DFT results

| compound | space group | functional | result |
|---|---|---|---|
| HfTiMo4 | F-43m | r2SCAN | electron occupation of the 5d subshell per hafnium atom 2.9; centroid of the occupied Hf 5d PDOS (E_F = 0) -1.76 eV; electron occupation of the 3d subshell per titanium atom 2.7; centroid of the occupied Ti 3d PDOS (E_F = 0) -1.32 eV; electron occupation of the 4d subshell per molybdenum atom 5.3; centroid of the occupied Mo 4d PDOS (E_F = 0) -2.41 eV |
| ScMg2SnC | P4/mmm | r2SCAN | electron occupation of the 3d subshell per scandium atom 1.9; centroid of the occupied Sc 3d PDOS (E_F = 0) -2.04 eV; electron occupation of the 5s subshell per tin atom 1.6; centroid of the occupied Sn 5s PDOS (E_F = 0) -7.41 eV; electron occupation of the 5p subshell per tin atom 3.7; centroid of the occupied Sn 5p PDOS (E_F = 0) -2.08 eV |
| La2CoGe | P2_1/m | r2SCAN | electron occupation of the 4s subshell per germanium atom 1.4; centroid of the occupied Ge 4s PDOS (E_F = 0) -8.17 eV; electron occupation of the 4p subshell per germanium atom 3.0; centroid of the occupied Ge 4p PDOS (E_F = 0) -1.99 eV |
| V3CAs | Cmcm | r2SCAN | electron occupation of the 4p subshell per arsenic atom 3.8; centroid of the occupied As 4p PDOS (E_F = 0) -4.89 eV |
| C7H6CuN5 | P2_1 | r²SCAN+rVV10 | electron occupation of the 3d subshell per copper atom 9.7; centre of gravity of the occupied Cu 3d states with respect to the top of the valence band -0.81 eV; electron occupation of the 2p subshell per carbon atom 2.5; centre of gravity of the occupied C 2p states with respect to the top of the valence band -6.09 eV; electron occupation of the 2p subshell per nitrogen atom 3.1; centre of gravity of the occupied N 2p states with respect to the top of the valence band -5.43 eV |
| ScHf2Ti3N6 | C2/m | r2SCAN | electron occupation of the 2p subshell per nitrogen atom 4.2; centroid of the occupied N 2p PDOS (E_F = 0) -5.36 eV |
| CaPd2SiAs | I4mm | r2SCAN | electron occupation of the 4p subshell per arsenic atom 4.0; centroid of the occupied As 4p PDOS (E_F = 0) -3.70 eV |
| VPd9Au2 | P4/mmm | r2SCAN | electron occupation of the 3d subshell per vanadium atom 3.6; centroid of the occupied V 3d PDOS (E_F = 0) -2.15 eV; electron occupation of the 4d subshell per palladium atom 9.3; centroid of the occupied Pd 4d PDOS (E_F = 0) -2.57 eV; electron occupation of the 5d subshell per gold atom 9.7; centroid of the occupied Au 5d PDOS (E_F = 0) -4.06 eV |
| Ca7Pt2Ag2 | Imm2 | r2SCAN | electron occupation of the 5d subshell per platinum atom 9.5; centroid of the occupied Pt 5d PDOS (E_F = 0) -3.02 eV; electron occupation of the 4d subshell per silver atom 9.9; centroid of the occupied Ag 4d PDOS (E_F = 0) -5.17 eV |
| Na2PaSnTe4 | P2/m | r²SCAN+rVV10 | electron occupation of the 5s subshell per tellurium atom 1.7; centre of gravity of the occupied Te 5s states with respect to the top of the valence band -11.50 eV; electron occupation of the 5p subshell per tellurium atom 4.6; centre of gravity of the occupied Te 5p states with respect to the top of the valence band -2.99 eV |
| CaLaPt | Amm2 | r2SCAN | electron occupation of the 5d subshell per lanthanum atom 2.4; centroid of the occupied La 5d PDOS (E_F = 0) -2.31 eV; electron occupation of the 4f subshell per lanthanum atom 0.2; centroid of the occupied La 4f PDOS (E_F = 0) -2.48 eV; electron occupation of the 5d subshell per platinum atom 9.0; centroid of the occupied Pt 5d PDOS (E_F = 0) -3.55 eV |
| MgRh3In3 | R-3m | r2SCAN | electron occupation of the 4d subshell per rhodium atom 8.6; centroid of the occupied Rh 4d PDOS (E_F = 0) -2.49 eV; electron occupation of the 5s subshell per indium atom 1.1; centroid of the occupied In 5s PDOS (E_F = 0) -6.53 eV; electron occupation of the 5p subshell per indium atom 2.1; centroid of the occupied In 5p PDOS (E_F = 0) -3.63 eV |
| MoRh2B4 | Immm | r2SCAN | electron occupation of the 4d subshell per molybdenum atom 5.1; centroid of the occupied Mo 4d PDOS (E_F = 0) -4.40 eV; electron occupation of the 4d subshell per rhodium atom 8.0; centroid of the occupied Rh 4d PDOS (E_F = 0) -3.93 eV; electron occupation of the 2p subshell per boron atom 2.5; centroid of the occupied B 2p PDOS (E_F = 0) -6.31 eV |
| Na2TiF6 | P321 | r2SCAN | electron occupation of the 3d subshell per titanium atom 1.7; centre of gravity of the occupied Ti 3d states with respect to the top of the valence band -2.37 eV; electron occupation of the 2p subshell per fluorine atom 5.6; centre of gravity of the occupied F 2p states with respect to the top of the valence band -1.15 eV |
| RbCeTe4 | P4/nbm | r²SCAN+rVV10 | electron occupation of the 4p subshell per rubidium atom 6.0; centre of gravity of the occupied Rb 4p states with respect to the top of the valence band -11.57 eV; electron occupation of the 5d subshell per cerium atom 1.9; electron occupation of the 4f subshell per cerium atom 1.2; centre of gravity of the occupied Ce 4f states with respect to the top of the valence band -0.19 eV; electron occupation of the 5s subshell per tellurium atom 1.8 |
| MnCr2VTe6 | R3 | r²SCAN+rVV10 | electron occupation of the 3d subshell per manganese atom 5.4; centroid of the occupied Mn 3d PDOS (E_F = 0) -3.66 eV; electron occupation of the 3d subshell per chromium atom 4.9; centroid of the occupied Cr 3d PDOS (E_F = 0) -2.32 eV; electron occupation of the 3d subshell per vanadium atom 3.8; centroid of the occupied V 3d PDOS (E_F = 0) -1.46 eV |
| Sr2RuGa6 | P-3m1 | r2SCAN | electron occupation of the 4d subshell per ruthenium atom 7.6; centroid of the occupied Ru 4d PDOS (E_F = 0) -1.95 eV; electron occupation of the 4s subshell per gallium atom 1.2; centroid of the occupied Ga 4s PDOS (E_F = 0) -6.00 eV; electron occupation of the 4p subshell per gallium atom 2.2; centroid of the occupied Ga 4p PDOS (E_F = 0) -2.87 eV |
| Sc5Zr3 | Cmmm | r2SCAN | electron occupation of the 3d subshell per scandium atom 1.8; centroid of the occupied Sc 3d PDOS (E_F = 0) -0.95 eV; electron occupation of the 4d subshell per zirconium atom 3.3; centroid of the occupied Zr 4d PDOS (E_F = 0) -1.04 eV |
| LaRhZn | P-62m | r2SCAN | electron occupation of the 5d subshell per lanthanum atom 2.4; centroid of the occupied La 5d PDOS (E_F = 0) -2.42 eV; electron occupation of the 4f subshell per lanthanum atom 0.2; centroid of the occupied La 4f PDOS (E_F = 0) -1.90 eV; electron occupation of the 4d subshell per rhodium atom 8.5; centroid of the occupied Rh 4d PDOS (E_F = 0) -2.29 eV |
| ScCo2GaC | Cmcm | r2SCAN | electron occupation of the 3d subshell per scandium atom 1.8; centroid of the occupied Sc 3d PDOS (E_F = 0) -2.61 eV; electron occupation of the 3d subshell per cobalt atom 7.8; centroid of the occupied Co 3d PDOS (E_F = 0) -2.09 eV; electron occupation of the 4s subshell per gallium atom 1.3; centroid of the occupied Ga 4s PDOS (E_F = 0) -7.24 eV |
| Ti4TaNi5Sn5 | R3m | r2SCAN | electron occupation of the 5s subshell per tin atom 1.4; centroid of the occupied Sn 5s PDOS (E_F = 0) -8.62 eV; electron occupation of the 5p subshell per tin atom 3.2; centroid of the occupied Sn 5p PDOS (E_F = 0) -3.57 eV |
| La8CoAu2 | C2/m | r2SCAN | electron occupation of the 5d subshell per lanthanum atom 2.2; centroid of the occupied La 5d PDOS (E_F = 0) -1.20 eV; electron occupation of the 4f subshell per lanthanum atom 0.1; centroid of the occupied La 4f PDOS (E_F = 0) -1.14 eV; electron occupation of the 3d subshell per cobalt atom 7.9; centroid of the occupied Co 3d PDOS (E_F = 0) -1.70 eV |
| Ti5Ga3Al | P6_3/mcm | r2SCAN | electron occupation of the 3d subshell per titanium atom 3.0; centroid of the occupied Ti 3d PDOS (E_F = 0) -1.42 eV; electron occupation of the 4s subshell per gallium atom 1.2; centroid of the occupied Ga 4s PDOS (E_F = 0) -6.72 eV; electron occupation of the 4p subshell per gallium atom 2.5; centroid of the occupied Ga 4p PDOS (E_F = 0) -2.54 eV |
| Ni2InTe3 | P-3m1 | r²SCAN+rVV10 | electron occupation of the 3d subshell per nickel atom 8.9; centroid of the occupied Ni 3d PDOS (E_F = 0) -2.43 eV; electron occupation of the 5s subshell per indium atom 1.6; centroid of the occupied In 5s PDOS (E_F = 0) -4.93 eV; electron occupation of the 5p subshell per indium atom 1.7; electron occupation of the 5s subshell per tellurium atom 1.8 |
| C8H20N2O2Sn | Aea2 | r²SCAN+rVV10 | electron occupation of the 2p subshell per nitrogen atom 3.2; centre of gravity of the occupied N 2p states with respect to the top of the valence band -5.17 eV; electron occupation of the 1s subshell per hydrogen atom 0.7; centre of gravity of the occupied H 1s states with respect to the top of the valence band -5.93 eV; electron occupation of the 5s subshell per tin atom 1.6; centre of gravity of the occupied Sn 5s states with respect to the top of the valence band -3.96 eV |
| Hf4C2AsP | P-6m2 | r2SCAN | electron occupation of the 5d subshell per hafnium atom 2.9; electron occupation of the 2p subshell per carbon atom 3.4; centroid of the occupied C 2p PDOS (E_F = 0) -3.43 eV; electron occupation of the 4s subshell per arsenic atom 1.5; centroid of the occupied As 4s PDOS (E_F = 0) -11.31 eV; electron occupation of the 4p subshell per arsenic atom 3.8 |
| RbK3Pt2As2 | Pm | r²SCAN+rVV10 | electron occupation of the 4p subshell per rubidium atom 6.0; centroid of the occupied Rb 4p PDOS (E_F = 0) -12.16 eV; electron occupation of the 3p subshell per potassium atom 6.0; centroid of the occupied K 3p PDOS (E_F = 0) -14.95 eV; electron occupation of the 5d subshell per platinum atom 9.1; centroid of the occupied Pt 5d PDOS (E_F = 0) -2.52 eV |
| Sc4Cu3Zn | Pmmm | r2SCAN | electron occupation of the 3d subshell per scandium atom 2.0; centroid of the occupied Sc 3d PDOS (E_F = 0) -1.83 eV; electron occupation of the 3d subshell per copper atom 9.7; centroid of the occupied Cu 3d PDOS (E_F = 0) -3.34 eV; electron occupation of the 3d subshell per zinc atom 9.9; centroid of the occupied Zn 3d PDOS (E_F = 0) -7.30 eV |
| C12H20MnN6O8S2 | C2/m | r²SCAN+rVV10 | electron occupation of the 2p subshell per nitrogen atom 2.7; centre of gravity of the occupied N 2p states with respect to the top of the valence band -6.49 eV; electron occupation of the 1s subshell per hydrogen atom 0.5; centre of gravity of the occupied H 1s states with respect to the top of the valence band -7.57 eV; electron occupation of the 3p subshell per sulfur atom 4.3; centre of gravity of the occupied S 3p states with respect to the top of the valence band -2.78 eV |
| Cs3AcU2Se6 | C2/m | r²SCAN+rVV10 | electron occupation of the 5p subshell per cesium atom 6.0; centre of gravity of the occupied Cs 5p states with respect to the top of the valence band -10.02 eV; electron occupation of the 6d subshell per actinium atom 1.8; electron occupation of the 5f subshell per actinium atom 0.4; centre of gravity of the occupied Ac 5f states with respect to the top of the valence band -3.05 eV; electron occupation of the 6d subshell per uranium atom 1.9 |
| Ca3Ga2Bi4 | C2/c | r²SCAN+rVV10 | electron occupation of the 4s subshell per gallium atom 1.2; centroid of the occupied Ga 4s PDOS (E_F = 0) -7.05 eV; electron occupation of the 4p subshell per gallium atom 2.0; electron occupation of the 6s subshell per bismuth atom 1.7; centroid of the occupied Bi 6s PDOS (E_F = 0) -11.23 eV; electron occupation of the 6p subshell per bismuth atom 4.1 |
| LiPd(IO3)4 | P-1 | r²SCAN+rVV10 | electron occupation of the 4d subshell per palladium atom 8.1; centre of gravity of the occupied Pd 4d states with respect to the top of the valence band -3.09 eV; electron occupation of the 5p subshell per iodine atom 2.2; centre of gravity of the occupied I 5p states with respect to the top of the valence band -5.81 eV; electron occupation of the 2p subshell per oxygen atom 4.9; centre of gravity of the occupied O 2p states with respect to the top of the valence band -3.23 eV |